According to DFT-PBEsol, the (100) surface of Hf2RuGe2 (space group P4/mbm) (12.8 Å film) has a computed band gap of 0.00 eV.
According to r²SCAN+SOC, F8 Ga2 Ti1(010) surface (space group #12) (6.9 Å thick) (remark: doubtful: it includes the strain energy of another functional's geometry) has a surface energy of 0.27 J/m2.
According to hybrid DFT (HSE06), Ba1 In4 O8 Sr1 (space group #6) has a volume of 15.2 Å³/atom.
At the DFT (r2SCAN) level, Sn_Y (site 1 of 2) in cubic yttria (substituted fraction x = 1/16) shows a net spin moment of the cell of 1 μB and a largest spin moment on one atom of 0.238 μB.